Compound  Case  Theory  Remark  Result
amorphous oxide with a metal composition of In:Ga:Zn = 2:1:1  O atom (bonded to 3 In and 1 Ga; to 2 In, 1 Ga and 1 Zn without the defect; 2.79 Å from the defect) at an O vacancy holding two H (charge 0; as two H on metals; the missing O was bonded to 1 In, 1 Ga and 1 Zn; nearest metals Zn at 1.5 Å, Ga at 2.0 Å, In at 2.2 Å, Ga at 2.8 Å and Zn at 3.7 Å)  LAK on r2SCAN geometries  such values missed their lab check; a learned potential made the glass  NQCC C_Q for ¹⁷O 4.77 MHz
Ta(NH$_{2}$)Cl adsorbate on an ε-TaN(10-11) slab with N termination  -  rev-vdW-DF2  -  shortest interfacial Ta–N bond, adsorbate Ta to surface N 1.98 Å; shortest Ta(adsorbate)–Ta(surface) bond length 2.79 Å; shortest interfacial N–Ta bond, adsorbate N to surface Ta 2.17 Å; tantalum–chlorine bond length in the adsorbate 2.33 Å; tantalum–nitrogen bond length in the adsorbate 2.16 Å; longest N-H bond length in the adsorbate 1.03 Å